Computed values

* amorphous Sb52Se21Te14S13: r²SCAN with HSE06's shift (remark: a learned potential made the glass) RI at 1550 nm 4.532